Calculated properties

InTi3N2 [No. 194], face: (0 0 1), rich: N; DFT-r2SCAN; surface energy of the lowest termination of (001) at the N-rich limit 0.92 J/m²; work function of the lowest termination of (001) at the N-rich limit 3.98 eV